LiF2H (space group R-3m), +2% biaxial strain in the (0001) plane, other dimensions held by DFT-PBE → static dielectric constant 11
chalcopyrite MgSiP$_2$ by DFT-PBEsol (remark: doubtful) → static dielectric constant 11
Ga$_2$BP$_3$ (space group Imm2, orthorhombic), biaxially strained by +3% in the (001) plane by DFT-PBEsol (remark: doubtful) → static dielectric constant 13
B1 BaSe, +2.4% [111] uniaxial strain by DFT-PBEsol → static dielectric constant 14; vs measured: unstrained BaSe (Fm-3m): static permittivity = 10.7
NaCl-type SrTe by DFT-PBEsol → static dielectric constant 11
6H-ZnS (space group P6$_3$mc, hexagonal) by r2SCAN+D3(BJ) → static dielectric constant 8; vs measured: ZnS (phase not stated): static permittivity = 8.6 (at 94 GHz)
SnSiO4 (space group Cmmm), +1.6% uniaxial strain along [100] by DFT-PBEsol → static dielectric constant 13
ordered AlP$_{0.375}$As$_{0.625}$ (space group Pm, monoclinic), uniaxial strain ∥ [001]: -3.6%, transverse dimensions constant by DFT-PBEsol (remark: doubtful) → static dielectric constant 11
Y$_2$CdS$_4$ thiospinel, biaxially strained by -0.5% in the (001) plane by DFT-PBEsol (remark: doubtful) → static dielectric constant 14
ReO3-type AlF$_3$, biaxially strained by -0.75% in the (111) plane by DFT-PBEsol → static dielectric constant 5; vs measured: unstrained AlF3 (R-3c): static permittivity = 6
Na3CaLaSe4 (space group P-43m) by DFT-PBEsol (remark: doubtful) → static dielectric constant 8
NaCu3O2 (space group R-3m), at 2.5 GPa by DFT-PBEsol → static dielectric constant 9